DFT results

[PBEsol] GaAl2B2N5 [Cm]: Voigt–Reuss–Hill shear modulus = 159.4 GPa, Hill Young's modulus EH = 394.0 GPa
[PET-OMat-S (machine-learned potential)] InAl4Sb5 [R3m]: Voigt–Reuss–Hill shear modulus = 24.95 GPa, Hill Young's modulus EH = 63.20 GPa, Poisson's ratio (Hill) = 0.266, HV (empirical estimate) = 3.768 GPa, polycrystalline P-wave velocity = 4.221 km/s, vt (polycrystal) = 2.382 km/s
[PET-OMAD-S (machine-learned potential)] Hf3Ti2MoN6 [Pm]: Voigt–Reuss–Hill shear modulus = 132.1 GPa, Hill Young's modulus EH = 339.8 GPa, Poisson's ratio (Hill) = 0.286
[PET-OMat-S (machine-learned potential)] Zr3CN2 [P21/m]: Voigt–Reuss–Hill shear modulus = 145.2 GPa, Hill Young's modulus EH = 359.9 GPa, highest phonon frequency at q = 0 for the cell used in the calculation = 584.9 cm-1, Poisson's ratio (Hill) = 0.240, polycrystalline P-wave velocity = 7.799 km/s, vt (polycrystal) = 4.564 km/s
[PBEsol] CaSn3SeS3 [P4/mmm]: Voigt–Reuss–Hill shear modulus = 31.17 GPa, Hill Young's modulus EH = 79.66 GPa, highest phonon frequency at q = 0 for the cell used in the calculation = 219.8 cm-1, mixing enthalpy with respect to Pm-3m CaSn3Se4 and Pm-3m CaSn3S4 = 13.18 meV/atom
[Stillinger-Weber (force field)] CdHgZn3S5 [R3m]: Voigt–Reuss–Hill shear modulus = 32.27 GPa, Hill Young's modulus EH = 85.87 GPa, C11 = 135.9 GPa, C12 = 60.94 GPa, C13 = 58.65 GPa, C33 = 131.0 GPa
[PET-OMat-S (machine-learned potential)] Mn2IrPt [C2/m] (remark: not the ground state): Voigt–Reuss–Hill shear modulus = 163.7 GPa, Hill Young's modulus EH = 406.4 GPa
[PET-MAD-S 1.6+D3(BJ) (machine-learned potential)] InGaSb2 [P3m1]: Voigt–Reuss–Hill shear modulus = 24.67 GPa, Hill Young's modulus EH = 62.82 GPa, C11 = 80.94 GPa, C12 = 31.50 GPa, C13 = 23.11 GPa, C33 = 98.76 GPa
[SevenNet-l3i5+D3(BJ) (machine-learned potential)] TiGe2O6 [C2]: Voigt–Reuss–Hill shear modulus = 15.83 GPa, Hill Young's modulus EH = 38.31 GPa, highest phonon frequency at q = 0 for the cell used in the calculation = 924.6 cm-1, Poisson's ratio (Hill) = 0.210, polycrystalline P-wave velocity = 3.498 km/s, vt (polycrystal) = 2.120 km/s
[MACE-MPA-0 (machine-learned potential)] Ba2Sc4HfZrO12 [Pm]: Voigt–Reuss–Hill shear modulus = 64.23 GPa, Hill Young's modulus EH = 168.3 GPa, highest phonon frequency at q = 0 for the cell used in the calculation = 659.7 cm-1, mixing enthalpy with respect to Pmc21 BaSc2HfO6 and Pmc21 BaSc2ZrO6 = 0.276 meV/atom, Poisson's ratio (Hill) = 0.310, polycrystalline P-wave velocity = 6.334 km/s
[PBEsol+D3(BJ)] ZnCdS2 [P-4m2]: Voigt–Reuss–Hill shear modulus = 23.50 GPa, Hill Young's modulus EH = 64.68 GPa, mixing enthalpy with respect to F-43m CdS and F-43m ZnS = 12.85 meV/atom, Poisson's ratio (Hill) = 0.376, polycrystalline P-wave velocity = 4.981 km/s, vt (polycrystal) = 2.219 km/s
[MACE-MPA-0+D3(BJ) (machine-learned potential)] Cd4SSeTe2 [Cm]: Voigt–Reuss–Hill shear modulus = 12.25 GPa, Hill Young's modulus EH = 33.60 GPa, Poisson's ratio (Hill) = 0.372, polycrystalline P-wave velocity = 3.310 km/s, vt (polycrystal) = 1.494 km/s, Debye temperature ΘD from the average sound velocity = 159.9 K
[PET-MAD-S 1.6+D3(BJ) (machine-learned potential)] BiSbS2Te [P2/m]: Voigt–Reuss–Hill shear modulus = 18.31 GPa, Hill Young's modulus EH = 47.11 GPa, highest phonon frequency at q = 0 for the cell used in the calculation = 261.5 cm-1, Poisson's ratio (Hill) = 0.286
[PET-OMat-S (machine-learned potential)] NaAg3Li4Se4 [P-43m]: Voigt–Reuss–Hill shear modulus = 12.60 GPa, Hill Young's modulus EH = 34.22 GPa, highest phonon frequency at q = 0 for the cell used in the calculation = 289.3 cm-1, mixing enthalpy with respect to F-43m NaLiSe and F-43m AgLiSe = 4.154 meV/atom
[LDA] Mg8Si3Ge [Pm-3m]: Voigt–Reuss–Hill shear modulus = 48.92 GPa, Hill Young's modulus EH = 115.2 GPa, highest phonon frequency at q = 0 for the cell used in the calculation = 346.1 cm-1, mixing enthalpy with respect to Fm-3m Mg2Si and Fm-3m Mg2Ge = -0.049 meV/atom, Poisson's ratio (Hill) = 0.178, polycrystalline P-wave velocity = 7.327 km/s
[PET-OMat-S (machine-learned potential)] WPO5 [P4/nmm]: Voigt–Reuss–Hill shear modulus = 82.09 GPa, Hill Young's modulus EH = 211.7 GPa, highest phonon frequency at q = 0 for the cell used in the calculation = 1036 cm-1, Poisson's ratio (Hill) = 0.289, polycrystalline P-wave velocity = 6.923 km/s, vt (polycrystal) = 3.768 km/s
[PET-OMAD-S+D3(BJ) (machine-learned potential)] NaBiCl4 (sodium tetrachlorobismuthate) [C2/m]: Voigt–Reuss–Hill shear modulus = 8.88 GPa, Hill Young's modulus EH = 22.62 GPa, Poisson's ratio (Hill) = 0.274
[PBEsol] CdTe (cadmium telluride): Voigt–Reuss–Hill shear modulus = 13.89 GPa, Hill Young's modulus EH = 37.48 GPa, C11 = 52.60 GPa, C12 = 35.92 GPa, C44 = 19.55 GPa, Poisson's ratio (Hill) = 0.349 [lab value: shear modulus = 14.2 GPa, Young's modulus = 36.52 GPa (cubic), C11 = 53.5 GPa (300 K), C12 = 37.4 GPa (293 K), C44 = 19.94 GPa (zincblende, 298 K), Poisson's ratio = 0.4]
[rev-vdW-DF2] As3P [R-3m]: Voigt–Reuss–Hill shear modulus = 33.89 GPa, Hill Young's modulus EH = 82.86 GPa, C11 = 132.7 GPa, C12 = 43.14 GPa, C13 = 32.31 GPa, C33 = 43.04 GPa
[MACE-MPA-0+D3(BJ) (machine-learned potential)] SeS [C2] (remark: doubtful: it relaxed to a cell whose proportions differ from the given one's by over 8%): Voigt–Reuss–Hill shear modulus = 6.43 GPa, Hill Young's modulus EH = 17.02 GPa, mixing energy relative to Se and S in the P3121 structure = 42.01 meV/atom, Poisson's ratio (Hill) = 0.323, polycrystalline P-wave velocity = 2.696 km/s, vt (polycrystal) = 1.379 km/s
[PET-OMAD-S (machine-learned potential)] GaAs (gallium arsenide): Voigt–Reuss–Hill shear modulus = 37.50 GPa, Hill Young's modulus EH = 94.01 GPa, C11 = 96.94 GPa, C12 = 46.80 GPa, C44 = 49.13 GPa, Poisson's ratio (Hill) = 0.253 [lab value: shear modulus = 48.7 GPa, Young's modulus = 116 GPa, C11 = 118.77 GPa (β-ZnS type, single crystal, 298 K), C12 = 53.8 GPa (zincblende, 300 K, recommended value), C44 = 59.44 GPa (β-ZnS type, single crystal, 298 K), Poisson's ratio = 0.23]
[PET-MAD-S 1.6 (machine-learned potential)] ScCu2N2I [P-6m2]: Voigt–Reuss–Hill shear modulus = 35.25 GPa, Hill Young's modulus EH = 95.75 GPa, C11 = 172.3 GPa, C12 = 102.2 GPa, C13 = 69.87 GPa, C33 = 185.0 GPa
[SevenNet-0 (machine-learned potential)] MgZnSe2 [R3m]: Voigt–Reuss–Hill shear modulus = 19.62 GPa, Hill Young's modulus EH = 52.12 GPa, C11 = 80.76 GPa, C12 = 36.55 GPa, C13 = 31.92 GPa, C33 = 93.35 GPa
[PBE] Si (silicon): Voigt–Reuss–Hill shear modulus = 62.69 GPa, Hill Young's modulus EH = 152.3 GPa, C11 = 153.2 GPa, C12 = 56.78 GPa, C44 = 74.76 GPa, Poisson's ratio (Hill) = 0.214 [lab value: shear modulus = 68.1 GPa (Voigt average of single-crystal constants), Young's modulus = 170 GPa (single crystal, bulk value), C11 = 165.7 GPa (single crystal, 293 K, ultrasonic), C12 = 63.9 GPa (diamond, single crystal, pure), C44 = 79.6 GPa (single crystal, 298 K, adiabatic), Poisson's ratio = 0.22 (diamond, single crystal)]
[MACE-MPA-0 (machine-learned potential)] Al5InN6 [P31m]: Voigt–Reuss–Hill shear modulus = 99.21 GPa, Hill Young's modulus EH = 250.6 GPa, mixing enthalpy with respect to P63mc InN and P63mc AlN = 16.68 meV/atom, Poisson's ratio (Hill) = 0.263, HV (empirical estimate) = 14.98 GPa, polycrystalline P-wave velocity = 8.730 km/s
[MACE-MPA-0 (machine-learned potential)] AgCuAl [Imm2]: Voigt–Reuss–Hill shear modulus = 22.52 GPa, Hill Young's modulus EH = 62.78 GPa, C11 = 99.10 GPa, C12 = 96.21 GPa, C13 = 94.18 GPa, C33 = 128.7 GPa
[PET-OMat-S (machine-learned potential)] Ti2TaNbCo12 [I4/mmm]: Voigt–Reuss–Hill shear modulus = 104.6 GPa, Hill Young's modulus EH = 267.9 GPa, highest phonon frequency at q = 0 for the cell used in the calculation = 278.8 cm-1, mixing enthalpy with respect to P4/mmm TiNbCo6 and P4/mmm TiTaCo6 = 0.312 meV/atom
[PET-MAD-S 1.6 (machine-learned potential)] fluorite-type lead fluoride: Voigt–Reuss–Hill shear modulus = 25.21 GPa, Hill Young's modulus EH = 67.96 GPa, C11 = 110.2 GPa, C12 = 56.38 GPa, C44 = 24.13 GPa, Poisson's ratio (Hill) = 0.348 [lab value: shear modulus = 22.43 GPa (fluorite, 298 K, Hill average of single-crystal elastic constants, resonance), Young's modulus = 60.6 GPa (β), C11 = 88.8 GPa (fluorite, single crystal), C12 = 47.2 GPa (cubic, single crystal, 300 K), C44 = 24.54 GPa (fluorite, single crystal), Poisson's ratio = 0.33 (β)]
[PET-OMat-S+D3(BJ) (machine-learned potential)] BiSbTe3 [R3m]: Voigt–Reuss–Hill shear modulus = 17.30 GPa, Hill Young's modulus EH = 44.49 GPa, C11 = 62.51 GPa, C12 = 18.86 GPa, C13 = 27.43 GPa, C33 = 41.89 GPa
[PET-MAD-S 1.6 (machine-learned potential)] SnSi5C6 [P3m1]: Voigt–Reuss–Hill shear modulus = 150.7 GPa, Hill Young's modulus EH = 359.8 GPa, C11 = 414.1 GPa, C12 = 105.0 GPa, C13 = 61.05 GPa, C33 = 479.1 GPa
[PBE+D3(BJ)] HfSnS2Se2 [P2/m]: Voigt–Reuss–Hill shear modulus = 19.71 GPa, Hill Young's modulus EH = 49.90 GPa, Poisson's ratio (Hill) = 0.266
[PBE] Y2LuScO6 [R3]: Voigt–Reuss–Hill shear modulus = 69.99 GPa, Hill Young's modulus EH = 181.2 GPa, highest phonon frequency at q = 0 for the cell used in the calculation = 602.6 cm-1, mixing enthalpy with respect to R3c YLuO3 and R3c YScO3 = 5.423 meV/atom, Poisson's ratio (Hill) = 0.295, polycrystalline P-wave velocity = 6.325 km/s